DFT results

When FeAlNAs (space group P3m1) is calculated with PW91 (remark: not the ground state), the net magnetic moment is 0.91 μB per atom. We ran PBE+D3(BJ) on MoReS4 (space group P-6m2) and found that its volume is 17.0 Å³ per atom. When Au2In5 (space group I4/mmm) (at a pressure of 8 GPa) is calculated with SevenNet-l3i5 (machine-learned potential), the volume is 21.1 Å³ per atom. When Y2Ni3SbCl (space group R3m) is calculated with LDA (remark: doubtful: it includes the strain energy of another functional's geometry), the formation energy is -0.58 eV per atom. We ran PBE on NbV3Si3Ge (space group Pm) and found that its volume is 14.4 Å³ per atom. We ran PBE+rVV10L on PbSiN2 (space group P3m1) (ε_biax = -1% in the (0001) plane) (remark: doubtful) and found that its mean electron effective mass is 0.57 electron masses. As measured, ZnSe (F-43m) has a band gap of 2.7 eV (bulk). We ran r²SCAN on zinc-blende ZnSe (space group F-43m) and found that its computed smallest direct gap is 1.873 eV. When BaSrHgAs2 (space group P3m1) (+1.5% uniaxial strain along [1-100]) is calculated with PET-MAD-S 1.6 (machine-learned potential), the volume is 31.0 Å³ per atom.